| Crystal | Functional | Remark | Ead, free-atom reference (negative for exothermic adsorption) [eV] |
|---|---|---|---|
| single Sn adatom on the Rh(111) surface | r²SCAN+rVV10 | this method missed its lab check on metal adatoms; the slab's magnetism may be an artefact | -4.923 |
| a single Sb adatom on bare GaN(10-10) | rev-vdW-DF2 | not checked against measurements | -2.444 |
| single sodium atom on the TiN(111) surface capped by a full NH monolayer at the lattice sites of the next nitrogen layer | rev-vdW-DF2 | the same calculation in r2SCAN+rVV10 missed its lab check on metal adatoms; an idealized termination | -1.169 |
| Co/Ir(111) (single Co adatom, 0.25 ML Cl) | RPBE | the same calculation in r2SCAN+rVV10 missed its lab check on metal adatoms; the added element's arrangement is assumed | -4.482 |
| individual ruthenium atom adsorbed on the (111) surface of platinum under an equibiaxial compressive strain of 1.5% | RPBE | the same calculation in r2SCAN+rVV10 missed its lab check on metal adatoms | -3.907 |
| a single Cu adatom on Al(111) with Mg in a quarter of its top layer | r²SCAN+rVV10 | this method missed its lab check on metal adatoms; the added element's arrangement is assumed | -3.275 |
| adsorbed Mn monomer on Mo(110) stretched biaxially by 3% | RPBE | the same calculation in r2SCAN+rVV10 missed its lab check on metal adatoms | -2.843 |
| adsorbed Mo monomer on a pseudomorphic Zn double layer on Cu(100) | RPBE | the same calculation in r2SCAN+rVV10 missed its lab check on metal adatoms; a lower site may have been missed; the adatom is metastable, as it's lower once it enters or rearranges the surface; the adatom is partly embedded, or the surface buckles under it; probably depends on the cell's size; functionals disagree on its spin; the added element's arrangement is assumed | -2.632 |
| single W adatom on the Ta(110) surface alloy with 25 at.% Ir in the outermost layer | r²SCAN+rVV10 | this method missed its lab check on metal adatoms; the added element's arrangement is assumed | -6.601 |
| adsorbed Al monomer on Au(111) stretched biaxially by 3% | PBEsol | the same calculation in r2SCAN+rVV10 missed its lab check on metal adatoms; the adatom is metastable, as it's lower once it enters or rearranges the surface | -3.993 |
| single Mn adatom on the Ag(110) surface | r²SCAN+rVV10 | this method missed its lab check on metal adatoms | -2.594 |
| a single Pt adatom on graphene under 3% of biaxial tension | r²SCAN+rVV10 | this method missed its lab check on metal adatoms | -1.974 |
| isolated antimony adatom on the clean (0001) face of alpha-phase Al2O3 | PBEsol | not checked against measurements | -1.167 |